Computed values

Compound, Symmetry, System, Theory, Remark, Highest zone-center phonon [cm⁻¹]
VMo₃Cu₄Al₄, "I4mm, No. 107", at a pressure of 8 GPa, PBEsol, without LO-TO splitting, 341